MgSiAsP (I212121); SOGGA; hole mass (harmonic mean over directions) 0.278 m_e
Cd3Hg3Se2Te4 (Cm), +2.4% uniaxial strain along [010], other dimensions held; r2SCAN; energy relative to the unstrained cell 3.654 meV/atom; uniaxial stress, positive in tension 1.447 GPa
In2Bi2Se5 (P-3m1); SCAN+rVV10; formation energy -0.4 eV/atom
HfCuZn4 (P6/mmm); r2SCAN; calculated band gap 0.0 eV